Crystal; Space group; Case; Functional; Remark; Result
non-crystalline In–Ga–Zn oxide with [In]:[Ga]:[Zn] = 1:3:6; -; "O atom (bonded to 1 Ga and 2 Zn; 3.31 Å from the defect) at interstitial H (charge -1; as H on metal; nearest metals Ga at 1.6 Å, Zn at 2.1 Å, In at 2.7 Å, Zn at 3.2 Å and Ga at 3.3 Å)"; r2SCAN; "not checked against measurements; a learned potential made the glass; usually not the lowest form at this charge; includes a lasting rearrangement of the glass; without the cell's charged background, about 0.2 eV higher per unit of positive charge; with the core hole its sign may differ"; "initial-state O 1s core-level shift (CLS) from the mean O binding energy in the defect-free film -0.39 eV; ΔEB(O 1s, initial state) with respect to the same site in the defect-free cell -0.12 eV"
ZrO2:In (Pca2₁, 12.5% cation-site substitution, 3.12% of O sites vacant for charge balance); -; zero external stress, single Zr28In4O62 SQS cell, concerted ferroelectric switching by O migration across the cation layers via Pbcm; LDA; not checked against measurements; "switching barrier Eb 132.0 meV per formula unit; energy of the polarization-reversed state with respect to the starting state, for a fixed dopant arrangement 5.7 meV per formula unit; c-axis spontaneous polarization, half the polarization change on switching 68.9 μC cm⁻²"
self-trapped holes (a peroxide at charge +2) in amorphous In-Ga-Zn oxide (In:Ga:Zn = 2:1:3); -; on atoms within a few Å of an O site at the top of the valence band, originally bonded to Zn at 1.88 Å, Zn at 1.91 Å, Zn at 1.93 Å, Zn at 1.99 Å, Fermi level at the conduction band minimum, against the perfect film; HISS; "a learned potential made the glass; not checked against measurements, and a related check on crystals missed; one site in one model"; charged-state formation energy (q = +2) 3.63 eV
reaction Ni(EtCp)* + H* → Ni* + EtCpH* on Al/Ni-terminated NiAl(110); -; EtCpH: 1-ethylcyclopentadiene; harmonic transition-state theory on optB88-vdW//rev-vdW-DF2; "the same calculation in rev-vdW-DF2 missed its lab check on barriers; only an estimate, as no saddle converged"; "lg(kf/s⁻¹) at 200 °C, site-normalised, unit coverages -9.9; lg(kf/s⁻¹) at 300 °C, site-normalised, unit coverages -6.0; lg(kf/s⁻¹) at 400 °C, site-normalised, unit coverages -3.3; log10 of the backward rate constant in site⁻¹ s⁻¹ at 300 °C and unit coverages 8.6"
free-standing (001) slab of polar orthorhombic (Pca21) HfO2 with 6 cation layers; -; polar c axis, 2 O replaced by NH per 26 Å² cell on each surface, faces labeled by the as-cut polarization; PBEsol on r2SCAN+rVV10 geometries; "not checked against measurements; the film left that phase as it relaxed, and what it became depends on the search; rough, as the bare film leaves this phase"; substitution energy relative to the clean slab, per O replaced by NH, with NH3 as reactant and H2O as by-product (negative if exothermic) 0.941 eV
free pair of neutral nitrogen and lead atoms; -; lowest state found, head-on (180° c.m. scattering), c.m. energies; scalar-relativistic PBE0; not checked against measurements; "minimum approach distance at an energy of 1000 eV 0.4871 Å; minimum approach distance at an energy of 3000 eV 0.325 Å"
gas-phase reaction cyclo[CH(CH3)CH2CH2CH2CH2] → cyclo[CH(CH3)CH2CH2CHCH] + H2; -; -; optB88-vdW//PBE0-D3(BJ); not checked against measurements; reaction enthalpy at 298 K 100.0 kJ/mol
the aqueous cleavage of the Si-N bond of Si(SiH3)(NH2)2-NHSiH3 (a cluster model of silicon-rich nitride) by water (helped by H3PO4); -; 3 further explicit waters, etchant at 1 mol/L, associative path; B3LYP-D4/C-PCM; "this method missed its lab check; probably overstates the barrier, as another protonated group would leave first; ωB97M-V's Si-N barriers are far below those from measured etch rates"; Gibbs free energy at 25 °C of the upper point relative to the lower point (points taken from the ωB97M-V barrier) 38.8 kJ/mol
non-crystalline In–Ga–Zn oxide with [In]:[Ga]:[Zn] = 1:2:1; -; "O atom (neighbours Ga at 1.84 Å (which has 5 O), Zn at 1.96 Å (4 O), In at 2.10 Å (5 O); 2.51 Å from the defect) at an O vacancy holding one H (charge -1; as H on metal; the missing O was bonded to 3 Ga; nearest metals In at 1.6 Å, Zn at 1.7 Å, In at 2.6 Å, Ga at 2.7 Å and Zn at 3.9 Å)"; HSE06 ΔSCF on r2SCAN geometries; "not checked against measurements; a learned potential made the glass; metals trap two of the electrons, and in HSE06 such forms are almost never as stable as charge +1; without the cell's charged background, about 0.2 eV higher per unit of positive charge"; core-electron binding energy shift ΔCEBE of O 1s from the O mean in the defect-free film -0.18 eV
Re(0001) with 3.8 F per nm² on its terrace; -; etch step *ReF2 + *F → ReF3(g) (the Re is an adatom, and takes F from the terrace), 1.05 nm² cell; transition-state theory on RPBE//r2SCAN+rVV10; "not checked against measurements; the products lie above the transition state"; "base-10 logarithm of the rate constant over the barrier, in s⁻¹, at 25 °C 6.1; base-10 logarithm of the rate constant over the barrier, in s⁻¹, at 250 °C 9.0; base-10 logarithm of the rate constant over the barrier, in s⁻¹, at 600 °C 10.5"
gaseous Mo(C6H6); -; name: (benzene)molybdenum; B2GP-PLYP-D3(BJ)//ωB97X-D3(BJ); not checked against measurements; "IP_vert 5.95 eV; first adiabatic ionization energy 5.95 eV; vertical electron affinity EA_v 0.48 eV; electron affinity (adiabatic) 0.56 eV; anion VDE 0.52 eV"
H2 adsorbed on Rh(111) precovered with 6.0 I per nm²; -; 1.01 nm² cell; RPBE//rev-vdW-DF2; "the same calculation in rev-vdW-DF2 missed its lab check on clean surfaces; it may split as it lands"; adsorption energy relative to that on the clean surface (positive = destabilized) 0.28 eV
clean (100) surface of TiN; -; W atom (bonded to 6 C) of intact adsorbed W(CO)6, adsorption density 0.86 nm⁻²; PBEsol ΔSCF on r2SCAN+rVV10 geometries; "its lab check passed, but had no case like this; its calibration, in a metal, may not carry over; less sure for a transition metal in a compound"; binding energy of the W 4f7/2 photoemission line (zero at the Fermi level, calibrated using one measured line) 31.88 eV
reaction LaOCl(g) + e⁻ → LaO(g) + Cl⁻(g); -; -; ωB97M-V//ωB97X-D3(BJ); not checked against measurements; 0 K thermochemical limit for the reaction 1.42 eV
rutile SnO2; P42/mnm; vacancy on Sn's site, charge -4; r2SCAN; "a lower structure may have been missed; this charge state may not be the stable one"; "distance from the vacancy site to its 2 nearest O neighbors 2.12 Å; d(vac–O) for the 3rd–6th nearest O atoms 2.23 Å"
OH-terminated amorphous SiO2 (4.1 OH nm⁻²); -; "C atom (in C4H12NSi; bonded to 3 H and C; one of 2 alike) of the adsorbed product of the step O-H* + SiH2(NEt2)2 → O-SiH2(NEt2)* + HNEt2, adsorption density 0.69 nm⁻²"; HSE06 ΔSCF on r2SCAN+rVV10 geometries; "its lab check passed, but had no case like this; one small patch, and a learned potential made the glass; the surface is metastable, as it has a lower form; the product may have lower forms"; C 1s core ionization energy (relative to the vacuum level of the surface with no adsorbate, calibrated using one experimental peak) 290.18 eV